Calculations on ScPt2Cd (P4/mmm, tetragonal) (under 20 GPa) with DFT (PBEsol) yield a volume of 15.4 Å³ per atom. With DFT (r2SCAN), we obtain for BaMg2LaCo (P4/mmm, tetragonal) a formation energy of 0.00 eV per atom. With hybrid DFT (HSE06), we obtain for AuCuIn2O2Se2 (P-4m2, tetragonal) (constrained to the AuCuBi2O2Se2 lattice) a calculated band gap of 0.00 eV. With DFT (r2SCAN), we obtain for CaCu4P2 (Cmmm, orthorhombic) a density of 5.896 g/cm³, a mean distance to the nearest neighbour of 2.417 Å, a lattice constant a of 3.882 Å, a lattice constant b of 13.27 Å, a lattice constant c of 3.895 Å and a mean distance from the Cu site to its first shell of neighbours of 2.552 Å. With BEEF-vdW, we obtain for LaZnPS (R-3m, rhombohedral) (remark: without LO-TO splitting) a highest zone-center phonon of 270 cm⁻¹. With hybrid DFT (HSE06), we obtain for TaWCo6 (Pmm2) (+2% biaxial strain in the (001) plane) (remark: doubtful: the cells may be in different spin or electronic states, so their differences needn't come from the stated change) a density of states within about 0.2 eV of the Fermi level of 0.324 states/eV per atom, a spin polarisation near the Fermi level of 6.81 % and a largest spin moment on one atom of 1.886 μB. With hybrid DFT (HSE06), we obtain for SrAsH (R3m) (+1.5% biaxial strain in the (0001) plane) a calculated smallest direct gap of 2.382 eV, a hole mass (harmonic mean over directions) of 0.274 m_e, a median energy of the optical transitions of 5.286 eV, an energy relative to the unstrained cell of 2.154 meV/atom and a mean in-plane stress, positive in tension of 1.064 GPa. Calculations on RuCo3Ni (Imm2, orthorhombic) with DFT (PBEsol) yield a formation energy of 0.10 eV per atom.